Task: estimate the DFT (PBEsol) result for Cu₂Ni [Cmcm, no. 63] (on the lattice of Cu2Al).
Answer: bulk resistivity at room temperature 4.0 μΩ·cm

Q: What does DFT (PBEsol) give for W2Ru5Cu [Amm2]?
A: The bulk resistivity at room temperature is 28.9 μΩ·cm.

Task: estimate the DFT (PBEsol) result for Nb₂TiMo [Cmm2, no. 35] (on the lattice of Nb2WMo).
Answer: bulk resistivity at room temperature 34.1 μΩ·cm

Q: What does DFT (PBEsol) give for AuSn [P21/m]?
A: The bulk resistivity at room temperature is 11.9 μΩ·cm.
Measurements on AuSn (P63/mmc) find a resistivity of 8 μΩ cm (298 K).

Q: What does DFT (r2SCAN) give for Zr₆AuAg [Pm3̄, no. 200]?
A: The bulk resistivity at room temperature is 59.6 μΩ·cm.

Q: What does DFT (r2SCAN) give for Sr₂IrZn [R3m, no. 160]?
A: The bulk resistivity at room temperature is 22.1 μΩ·cm.

Q: What does DFT (PBEsol) give for CuAlTe₂ [R3̄m, no. 166]?
A: The bulk resistivity at room temperature is 45.1 μΩ·cm.

Q: What does DFT (r2SCAN) give for Zr2CdC [P63/mmc]?
A: The bulk resistivity at room temperature is 27.5 μΩ·cm.

Task: estimate the DFT (r2SCAN) result for MgZrZn₂ [Fm3̄m, no. 225].
Answer: bulk resistivity at room temperature 16.3 μΩ·cm

Task: estimate the DFT (PBEsol) result for LuZr₃ [P6̄m2, no. 187].
Answer: bulk resistivity at room temperature 69.6 μΩ·cm

Task: estimate the DFT (PBEsol) result for TaRu5Al4 [P4/mmm].
Answer: bulk resistivity at room temperature 13.0 μΩ·cm

Q: What does DFT (r2SCAN) give for ScTiB₄ [P6/mmm, no. 191] (remark: doubtful: two programs disagree under PBEsol)?
A: The bulk resistivity at room temperature is 7.1 μΩ·cm.